DFT results

Task: estimate the PBE0 result for Ca2TiSnO6 (P4/mmm, no. 123).
Answer: theoretical bandgap energy 4.12 eV